The 193Ir Mössbauer spectrum of Ta3W2Ir (P4/mmm) was studied in r²SCAN, where its quadrupole splitting (Ir) equals -3.92 mm/s, its field gradient Vzz (Ir) equals -25.4 ×10²¹ V/m² and its field gradient's asymmetry (Ir) equals 0.00.

Ag2P3O9 (P63/mcm, No. 193) was studied in HSE, where its sizes of the largest moments within atomic spheres (Ag) equals 0.31 μB.

Ba3Mn2ScO9 (P63/mmc) was studied in r²SCAN, where its spin wave stiffness equals 122 meV Å² and its exchange stiffness equals 1.2 pJ/m.

Within HSE, Rb2NaMgF6 (Fm-3m, No. 225) is found to have a calculated band gap of 0.51 eV.

Within r2SCAN + spin-orbit coupling, CoRh2Al4 (P4/mmm) is found to have a magnetic anisotropy constant of 0.028 MJ/m³ and a magnetic anisotropy energy of 0.018 meV per magnetic atom.

NiPd9Cu2 (P4/mmm, No. 123) was studied in r²SCAN, where its formation energy equals -0.03 eV per atom.

HgZrF5 (P21/c, No. 14) was studied in r²SCAN, where its field gradient Vzz (Hg) equals -40.0 ×10²¹ V/m², its field gradient's asymmetry (Hg) equals 0.26, its quadrupole coupling size (Hg) equals 375 MHz and its highest NQR line (Hg) equals 189 MHz.

Within r2SCAN + spin-orbit coupling, Zr2Co3Ru (R-3m) is found to have an orbital moments (spins along c, Zr) of -0.022 μB, an orbital moments (spins along c, Ru) of 0.038 μB, an orbital moments (spins along a, Zr) of -0.023 μB and an orbital moments (spins along a, Ru) of 0.027 μB.

Within r²SCAN, Ca2HfSnN4 (P2/m) is found to have a hole polaron mass of 0.88 m_e.

CrV2O6 (P-1, No. 2) was studied in r2SCAN+U, where its volume equals 12.5 Å³ per atom.

MgPt5Ge (P4/mmm, No. 123) was studied in r²SCAN, where its lowest plasmon equals 20.34 eV.

Holes in CsCu2Cl3 (Cmcm) was studied in HSE06 + spin-orbit coupling (remark: The holes are so heavy that they may hop rather than move in bands, which the calculation assumes), where its Seebeck coefficient at 900 K (doping 1e+18 per cm³) equals 872 μV/K, its Seebeck coefficient at 900 K (doping 1e+19 per cm³) equals 673 μV/K, its Seebeck coefficient at 900 K (doping 1e+20 per cm³) equals 475 μV/K and its Seebeck coefficient at 900 K (doping 1e+21 per cm³) equals 278 μV/K.

Electrons in Li6WN4 (P42/nmc, No. 137) was studied in HSE06 + spin-orbit coupling, where its Seebeck coefficient at 300 K (doping 1e+18 per cm³) equals -645 μV/K, its Seebeck coefficient at 300 K (doping 1e+19 per cm³) equals -448 μV/K, its Seebeck coefficient at 300 K (doping 1e+20 per cm³) equals -258 μV/K and its Seebeck coefficient at 300 K (doping 1e+21 per cm³) equals -113 μV/K.

TaON (C2/m, No. 12) was studied in r²SCAN, where its electron polaron mass equals 1.9 m_e.

Within r2SCAN + spin-orbit coupling, MnPdBr6 (C2/m, No. 12) is found to have an orbital moments (spins along [0.47 0 1], Mn) of 0.019 μB and an orbital moments (spins along b, Mn) of 0.020 μB.

Within r²SCAN, LaNi3Pt2 (P6/mmm, No. 191) is found to have a field gradient Vzz (Pt) of -20.6 ×10²¹ V/m² and a field gradient's asymmetry (Pt) of 0.00.

La2CoZnC (P4/mmm) was studied in r2SCAN + spin-orbit coupling, where its magnetic anisotropy constant equals 0.39 MJ/m³ and its magnetic anisotropy energy equals 0.26 meV per magnetic atom.

LaCo2SbN (Cmcm, No. 63) was studied in r2SCAN + spin-orbit coupling, where its magnetic anisotropy constant equals 0.17 MJ/m³ and its magnetic anisotropy energy equals 0.043 meV per magnetic atom.

Within r2SCAN with HSE06 band edges, W_Nb in Li3NbO4 (P2/c, No. 13) (in the growth that favours it most) (remark: further charges may be stable) is found to have a formation energy with Fermi level in mid gap of -0.89 eV.

Co4PtIn5 (P4/mmm, No. 123) was studied in r2SCAN + spin-orbit coupling, where its orbital moments (spins along c, Pt) equals -0.005 μB.

Within r²SCAN, the 193Ir Mössbauer spectrum of La6CoIrSn2 (C2/m, No. 12) is found to have a quadrupole splitting (Ir) of 2.24 mm/s, a field gradient Vzz (Ir) of 14.6 ×10²¹ V/m² and a field gradient's asymmetry (Ir) of 0.03.

BaSm2FeS5 (I4/mcm) was studied in r²SCAN, where its electrons per atom (filled shells, Ba 5p) equals 6.0, its band centre from the valence band top (filled shells, Ba 5p) equals -13.29 eV, its electrons per atom (filled shells, Sm 5d) equals 1.9, its electrons per atom (filled shells, Fe 3d) equals 6.4, its band centre from the valence band top (filled shells, Fe 3d) equals -3.46 eV and its electrons per atom (filled shells, S 3p) equals 4.9.

RbCd2F6 (P-31m, No. 162) was studied in HSE, where its sizes of the largest moments within atomic spheres (F) equals 0.21 μB and its sizes of the largest moments within atomic spheres (Cd) equals 0.10 μB.

Within r²SCAN, Sr2CaPd6Pt3 (R-3m, No. 166) is found to have a field gradient's asymmetry (Pd) of 0.19.